First-principles data

Na2LiSc6Nb3N12 in Fmm2 by sX-LDA (remark: doubtful: it includes the strain energy of another functional's geometry) -> energy of mixing from LiSc2NbN4 and NaSc2NbN4 in the Fmm2 structure 0.089 meV/atom